* cubic Ca2AgSb (calcium silver antimonide) (No. 225): HSE06 with spin-orbit coupling calculated electronic band gap 0.07 eV
* GdAl23Si6O48 (Pm): PBE0 mean atomic volume 9.6 Å3/atom
* rhombohedral Mn3Fe2 intermetallic (No. 166), (01-15) slab: r²SCAN hydrogen adsorption energy calculated with the r²SCAN functional -0.70 eV
* tetragonal Cd2Si3Se8 (No. 81), (101) slab: r²SCAN surface energy γ 0.42 J/m2
* triclinic Zn8Ge6IrNbO24 (No. 2), spin-paired calculation: r2SCANh calculated electronic band gap 1.86 eV
* monoclinic TaW3 intermetallic (No. 12): r²SCAN magnetic moment 0.00 μB/atom
* cubic VMn3Co4 intermetallic (No. 229), (310) slab: r²SCAN surface energy γ 2.67 J/m2
* MgIn2Te4 (I-4): HSE06 calculated minimum direct band gap 2.03 eV
* SrLaMnAlO6 (P63/mmc): r2SCAN+rVV10 magnetic moment 0.00 μB/atom
* CaCoP (Pnma): r²SCAN mean atomic volume 18.2 Å3/atom
* trigonal RaZn3O4 (radium zinc oxide) (No. 152): r2SCAN+rVV10 ΔH_f -1.88 eV per atom
* monoclinic Sr4YBi2AlO12 (No. 14): r2SCAN+rVV10 density 6.57 g/cm^3, decomposition energy (negative if stable) 27 meV per atom, cohesive energy E_c 5.38 eV per atom
* trigonal Co18Ag20Ge3 (cobalt silver germanide) (No. 147): r²SCAN (remark: the magnetic order is undecided) magnetic moment 0.78 μB/atom
* tetragonal Pt8Cu intermetallic (No. 139), (211) slab: r²SCAN WF 5.23 eV
* Sb2SiO5 (Cmc21), (110) surface: r²SCAN surface energy γ 0.46 J/m2
* rhombohedral SrHfAs2 (strontium hafnium arsenide) (No. 166): r2SCAN+rVV10 density 7.10 g/cm^3, decomposition energy (negative if stable) -104 meV per atom, cohesive energy E_c 5.03 eV per atom, N(E_F) 0.10 per eV per atom